Computed values

transition-state theory on optB88-vdW//r2SCAN+rVV10 gives MoCl5 adsorbed on a full inhibitor layer of methanesulfonic acid (bound by MeSO3H + OH* → CH3SO3* + H2O; 3.4 per nm²) on a-SiO2 slab with 4.1 surface OH per nm² (1.45 nm² supercell, gas pressure 10 Pa) (remark: not checked against measurements; one patch of a glass that a learned potential made; the slab has a lower form; with estimated vibrations) a base-10 logarithm of the equilibrium fractional coverage of the intact adsorbate at 400 °C, without reactions of -7.8.